First-principles data

CaB2SnO6 (R-3)
functional: HSE06@PBE
theoretical band gap: 5.80 eV

Gd3 La1 O6 (P3m1, #156)
functional: r²SCAN+rVV10
remark: doubtful: it includes the strain energy of another functional's geometry
formation energy: -3.73 eV/atom